Calculated properties

r2SCAN meta-GGA gives Hf3SnO8 [C2/c] a V/N of 12.1 Å³/atom.
r2SCAN meta-GGA predicts that ordered Hf0.5Ti2.5Bi [P4/mmm] has a theoretical density of 8.87 g/cm³, a signed distance to the hull of all other phases (positive above) of 71 meV/atom, an atomisation energy per atom of 4.41 eV atom⁻¹ and a DOS at E_F of 0.80 per eV per atom.
r2SCAN meta-GGA predicts that an IrIn3(111) slab [P4_2/mnm] has a r2SCAN-calculated hydrogen adsorption energy ΔE_H of -0.52 eV, a r2SCAN-calculated sulfur adsorption energy ΔE_S of -1.11 eV and a r2SCAN adsorption energy of H relative to that of S of 0.59 eV.
r2SCAN meta-GGA gives Zr3Cu3Zn14 [Im-3] a V/N of 15.2 Å³/atom.
r2SCAN meta-GGA gives a NaTi2W4Bi2(001) slab [I4/mmm] a work function of 1.96 eV.
r2SCAN+rVV10 gives a CdPtO2(OH)2(21-1) slab [P2_1/c] a specific surface energy of 1.39 J m⁻².
r2SCAN meta-GGA gives the (001) surface of LiAl3 [I4/mmm] a specific surface energy of 0.89 J m⁻².
r2SCAN meta-GGA predicts that (NH4)3NaSn4F12 [P1] has a computed band gap E_g of 4.35 eV.
r2SCAN meta-GGA gives Ga4O5 [C2/m] an average surface energy of the equilibrium crystal shape of 0.32 J m⁻², a Wulff area fraction of the main facet family of 68 %, a flatness of the minimum-surface-energy crystal shape of 4.17, a Wulff shape elongation of 1.29, a particle sphericity from the Wulff construction of 0.61 and an E_form (5 nm NP) of -1.750 eV atom⁻¹.
revTPSS predicts that B2 ScPt [Pm-3m] has a theoretical density of 11.42 g/cm³ and a DOS at E_F of 0.61 per eV per atom.
r2SCAN+rVV10 predicts that Sr3MgCdSb2Te2 [P3m1] has a computed smallest direct gap of 1.37 eV.
r2SCAN meta-GGA predicts that ReCoOs2 [Cmcm] has an incompressibility of 390 GPa.